With r2SCAN+rVV10, we obtain for ethylene glycol adsorbed on α-cristobalite SiO2(101) with 4.9 single silanols per nm² (not dissociated, surface concentration 0.61E14 cm-2) a surface preparation energy (distortion to the adsorption geometry) of 0.40 eV, a ΔE_def of the adsorbate of 0.08 eV, an interaction energy between the deformed adsorbate and the deformed surface of -1.55 eV and a nonlocal dispersion contribution to the adsorption energy of -0.19 eV.
Calculations on AlCl3 adsorbed on fluorinated bixbyite In2O3(111), with 3.4 bridging F per nm² (coverage 0.56 per nm², intact) with r2SCAN+rVV10 (remark: a bond of the surface opens) yield a surface preparation energy (distortion to the adsorption geometry) of 0.86 eV, a ΔE_def of the adsorbate of 0.74 eV, an interaction energy between the deformed adsorbate and the deformed surface of -4.46 eV, a nonlocal dispersion contribution to the adsorption energy of -0.35 eV, a ΔZPE_ads of 0.04 eV and an ω_max of the adsorbate (harmonic) of 704 1/cm.